HSE06 ΔSCF on r2SCAN geometries gives a lithium interstitial defect adjacent to substitutional boron on the silicon site (Li(i)–B(Si)) in alpha-quartz silica (charge 0, atom: Li with 4 O at 1.87 to 2.05 Å and 1 B at 2.42 Å, part of the defect) (remark: such values missed their lab check, which had only other elements) a Li 1s BE shift referenced to the Li_i defect with charge +1 of -1.53 eV. PBEsol ΔSCF on r2SCAN geometries predicts that substitutional lithium on the zinc site adjacent to substitutional hafnium on the indium site (Li(Zn)–Hf(In)) in monoclinic IGZO (P2/m) (Ga and Zn ordered in rows, charge 0, on the In site with 6 O at 2.17 to 2.23 Å, atom: Li with 5 O at 1.97 to 2.28 Å, part of the defect) (remark: such values missed their lab check, which had only other elements) has a Li 1s core-level shift with respect to Li_Zn in the -1 charge state of 0.40 eV.